compound  method  remark  reaction enthalpy at 298 K [kJ/mol]
the gas-phase protolysis SiHCl(OCH3)2 + CH3OH → SiH(OCH3)3 + HCl  PW6B95-D3(BJ)//ωB97X-D3(BJ)  -  -6.4
the gas-phase ligand exchange Sb(N(CH3)2)3 + SiH2Cl2 → Sb(N(CH3)2)2Cl + SiH2ClN(CH3)2  PW6B95-D3(BJ)//ωB97X-D3(BJ)  not checked against measurements  -64.3
WHBr4 + BH3 → WH2Br3 + BH2Br (gas-phase ligand exchange)  PW6B95-D3(BJ)//ωB97X-D3(BJ)  not checked against measurements; strong spin-orbit coupling is left out  -0.7
GaH2(C2H5) + BH3 → GaH3 + BH2CH2CH3 (gas-phase ligand exchange)  CCSD(T)//ωB97X-D3(BJ)  not checked against measurements  -21.3